- monoclinic B₆Ba₃F₂O₁₁ [P2₁]: DFT-r2SCAN (remark: signs depend on the cell's orientation) piezoelectric charge constant (d14) 2.1 pC/N, piezoelectric charge constant (d16) -5.2 pC/N, piezoelectric charge constant (d21) 1.7 pC/N, piezoelectric charge constant (d22) 0.9 pC/N, piezoelectric charge constant (d23) -3.0 pC/N, piezoelectric charge constant (d25) -1.2 pC/N
- monoclinic Al₂CrCuS₈Ti₂ [Cm]: r2SCAN+U and HSE06 (remark: signs depend on the cell's orientation) piezoelectric charge constant (d11) 1.7 pC/N, piezoelectric charge constant (d12) -1.0 pC/N, piezoelectric charge constant (d13) -0.2 pC/N, piezoelectric charge constant (d15) 2.9 pC/N, piezoelectric charge constant (d24) 1.4 pC/N, piezoelectric charge constant (d26) -5.4 pC/N
- orthorhombic Ag₂MnS₄Sn [Pmn2₁]: r2SCAN and PBEsol+U (remark: signs depend on the cell's orientation) piezoelectric charge constant (d15) 11.9 pC/N, piezoelectric charge constant (d24) 16.7 pC/N, piezoelectric charge constant (d31) 3.5 pC/N, piezoelectric charge constant (d32) 5.8 pC/N, piezoelectric charge constant (d33) -8.3 pC/N
- monoclinic tellurium(IV) oxide (TeO₂) [C2]: DFT-r2SCAN (remark: signs depend on the cell's orientation) piezoelectric charge constant (d14) -53.8 pC/N, piezoelectric charge constant (d16) -108 pC/N, piezoelectric charge constant (d21) -14.9 pC/N, piezoelectric charge constant (d22) -19.9 pC/N, piezoelectric charge constant (d23) -3.2 pC/N, piezoelectric charge constant (d25) -19.5 pC/N
- ordered inverse spinel manganese orthotitanate: r2SCAN+U and HSE06 (remark: signs depend on the cell's orientation) piezoelectric charge constant (d14) -0.2 pC/N
- HfVSi2O7 [C2]: r2SCAN+U and HSE06 (remark: signs depend on the cell's orientation) piezoelectric charge constant (d34) 1.4 pC/N, piezoelectric charge constant (d36) -0.7 pC/N
- Cu2SiS3 [Imm2]: DFT-r2SCAN (remark: signs depend on the cell's orientation) piezoelectric charge constant (d15) 3.8 pC/N, piezoelectric charge constant (d24) 1.6 pC/N, piezoelectric charge constant (d31) 2.6 pC/N, piezoelectric charge constant (d32) 0.7 pC/N, piezoelectric charge constant (d33) -1.6 pC/N
- monoclinic Al₂As₃In [Cc]: r2SCAN+rVV10 and r2SCAN (remark: signs depend on the cell's orientation) piezoelectric charge constant (d31) 0.1 pC/N, piezoelectric charge constant (d32) 0.3 pC/N, piezoelectric charge constant (d33) -0.4 pC/N, piezoelectric charge constant (d35) -0.1 pC/N